Calculated properties

zinc-blende AlSb(100)/chalcopyrite CuInTe<sub>2</sub>(001) heterojunction, coincidence cell 3 | r²SCAN+rVV10 with dielectric-dependent hybrid r²SCAN band edges (remark: not checked against measurements) | E<sub>v</sub>(AlSb) - E<sub>v</sub>(CuInTe<sub>2</sub>): -0.52 eV | E<sub>c</sub>(AlSb) - E<sub>c</sub>(CuInTe<sub>2</sub>): 0.38 eV
hexagonal BN(0001)/monoclinic As<sub>2</sub>Se<sub>3</sub>(010) heterojunction | r²SCAN+rVV10 with HSE06 band edges | E<sub>v</sub>(BN) - E<sub>v</sub>(As<sub>2</sub>Se<sub>3</sub>): -0.98 eV | E<sub>c</sub>(BN) - E<sub>c</sub>(As<sub>2</sub>Se<sub>3</sub>): 2.57 eV
cubic InAs(100)/zinc-blende AlSb(100) heterojunction, coincidence cell 2 | HSE | E<sub>v</sub>(InAs) - E<sub>v</sub>(AlSb): -0.21 eV; vs experiment: the interface of InAs with AlSb: valence band offset = 0.11 eV (AlSb's edge is the higher, 300 K)
Pna21 ZnCl2(010) on Fm-3m PbS(110) | r²SCAN+rVV10 with HSE06 band edges | E<sub>v</sub>(ZnCl<sub>2</sub>) - E<sub>v</sub>(PbS): -2.59 eV